- monoclinic GeSiN$_2$O(010) (Cc), 5.6 Å thick film: DFT-LDA mean distance to the nearest neighbour 1.673 Å, distance between the film's outermost nuclei 4.285 Å, shortest distance between two atoms 1.617 Å
- zinc-blende AlP (F$\bar{4}$3m): revPBE+D3 shear modulus (Hill average) 46.85 GPa, Young's modulus (Hill average) 119.2 GPa, elastic constant C11 128.1 GPa, elastic constant C12 66.89 GPa, elastic constant C44 62.35 GPa, Poisson's ratio (Hill average) 0.272
- hexagonal Ca$_3$Ag$_3$SbP$_2$ (P$\bar{6}$2m): r²SCAN volume 21.6 Å³ per atom
- CoNiSi4 (R-3m), Ru substituting for Co, 1 in 4: GGA-PBEsol lattice constant a 3.803 Å, lattice constant c 18.65 Å, mean distance from the doped site to its 8 nearest neighbours 2.384 Å, change in volume per atom 2.546 %
- Ge7Si (R3m), neutral Ge vacancy (site 4 of 7), 32-atom cell, Ge-rich: LAK (remark: doubtful) formation energy 2.69 eV
- HfVTe4 (P2/m), sheet, 1 layer: PBE+D3(BJ) density of states within about 0.2 eV of the Fermi level 0.524 states/eV per atom, spin polarisation near the Fermi level 56.73 %, largest spin moment on one atom 1.504 μB
- monoclinic ordered GaP$_{0.8}$As$_{0.2}$ (Cm): PBE0@PBE theoretical band gap 2.70 eV; vs observed: GaP0.8As0.2 (alloy, F-43m): band gap = 2.06 eV (polycrystal, indirect, photovoltaic and luminescence)
- ZnO(10$\bar{1}$0), 11.2 Å thick film: GGA-PBEsol surface energy 1.00 J/m²
- trigonal Ta$_6$CN$_2$ (P$\bar{3}$1m), neutral vacant nitrogen site, vs. pure elements, 27 atoms/cell: GGA-PBE formation energy 3.31 eV
- rhombohedral YAlO$_3$ (R32): GGA-PBEsol (remark: doubtful) hole mass (harmonic mean over directions) 1.680 m_e
- AlN(10$\bar{1}$0), 13.5 Å thick film: TPSS (remark: doubtful: it includes the strain energy of another functional's geometry) surface energy 2.22 J/m²
- Tl3AsSe2S (Cm): GGA-PBE volume 31.1 Å³ per atom
- hexagonal CaCuP(11$\bar{2}$0) (P6$_3$/mmc), 6.0 Å thick film: r²SCAN surface energy 1.28 J/m²
- tetragonal Ba$_2$HfO$_4$ (I4/mmm), neutral copper at an interstitial site, 35-atom supercell: GGA-PBEsol (remark: doubtful: the moment doesn't fit the electron count, so bands are partly filled on this k-mesh) net spin moment of the cell 0.598 μB, largest spin moment on one atom 0.022 μB
- hexagonal HfWN$_2$ (P$\bar{6}$m2): GGA-PBEsol (remark: without LO-TO splitting) highest zone-center phonon 586 cm⁻¹
- HfNb2CN2 (P-3m1), Zr substituting for Nb, 25% Zr: GGA-PBEsol density of states within about 0.4 eV of the Fermi level 0.325 states/eV per atom
- GeSe2 (P-3m1): RPBE+D3 density of states within about 0.2 eV of the Fermi level 0.235 states/eV per atom, mean Fermi velocity 3.160 10⁵ m/s
- tetragonal AlAs (I$\bar{4}$m2), neutral vacant aluminum site, 32-atom simulation cell, +1.5% equibiaxial strain parallel to (001): GGA-PBE mean outward shift of the defect site's first shell of neighbours -0.057 Å, largest shift of a host atom 0.064 Å
- orthorhombic ordered Ni$_2$Ge$_{0.5}$Si$_{0.5}$(010) (Pmn2$_1$), 15.0 Å thick film: r²SCAN (remark: doubtful: it includes the strain energy of another functional's geometry) surface energy 2.04 J/m²
- GaAlAs2 (Pmn21): GGA-PBE formation energy -0.40 eV per atom
- In2Al3As5 (R3m), Te substituting for As (site 3 of 5), 20% Te: PBE+D3 theoretical widest gap near the Fermi level 0.308 eV, theoretical gap between filled and empty levels 0.000 eV
- vacancy-ordered double perovskite Rb$_2$PdCl$_6$(111) (Fm$\bar{3}$m), 5.7 Å thick film: PET-OMAD-S (machine-learned potential) surface energy 0.07 J/m²
- YAlScGaN4 (Cm): GGA-PBEsol density 5.228 g/cm³, lattice constant b 3.171 Å, lattice constant c 5.444 Å, β of the conventional cell 102.3 °, mean distance from Y to its 6 nearest neighbours 2.341 Å, mean distance from Al to its 6 nearest neighbours 2.147 Å
- B2 FeRh (Pm$\bar{3}$m): GGA-PBEsol magnetic moment 2.10 μB per atom; vs observed: saturation moment per atom = 1.85 μB (CsCl-type, polycrystal, 52.0 at.% Rh; high-temperature ferromagnetic phase, extrapolated to 0 K, magnetization)
- MgTiO3, Cl substituting for O in a sheet, 1 in 18: HSE theoretical widest gap near the Fermi level 3.161 eV, theoretical gap between filled and empty levels 1.701 eV, net spin moment of the cell 1 μB, largest spin moment on one atom 0.448 μB
- orthorhombic HfPdSi (Pnma): PET-MAD-S 1.6 (machine-learned potential) formation energy -0.98 eV per atom
- trigonal VSe$_2$ (P$\bar{3}$m1), ultrathin sheet, 2L: vdW-DF density of states within about 0.2 eV of the Fermi level 0.555 states/eV per atom, spin polarisation near the Fermi level -8.76 %, largest spin moment on one atom 0.592 μB
- CsSbF6 (R-3), (11-20) surface, 3.8 Å film: r²SCAN (remark: doubtful) distance between the film's outermost nuclei 2.936 Å
- thortveitite-type In$_2$Si$_2$O$_7$(110), 10.4 Å thick film: SevenNet-l3i5 (machine-learned potential) surface energy 0.78 J/m²
- monoclinic Pb$_2$ZrTiO$_6$ (Cm), neutral vacant oxygen site (next to 2 Zr), 30-atom supercell: GGA-PBEsol mean outward shift of the defect site's first shell of neighbours 0.101 Å, largest shift of a host atom 0.360 Å
- Al2TaNbN4O2 (P1): HSE06@PBE theoretical widest gap near the Fermi level 4.306 eV, theoretical gap between filled and empty levels 4.306 eV
- cubic TiNbRu$_2$ (Fm$\bar{3}$m): DFT-LDA mean Fermi velocity 3.358 10⁵ m/s